First-principles data

HSE06 hybrid DFT gives Na on C's site in C in Fd-3m (charge -1, spin 1, about C2v symmetry, nucleus: C with 3 C at 1.47 to 1.48 Å and 1 Na at 1.87 Å, with the most spin, mean of 2 alike) a principal ¹³C hyperfine coupling constant of smallest magnitude of 8.55 MHz, a ¹³C hyperfine tensor eigenvalue with the second-largest absolute value of 8.77 MHz, a largest-magnitude principal value of the ¹³C hyperfine tensor of 119 MHz and a core polarisation term of the ¹³C isotropic HFCC of -44.1 MHz.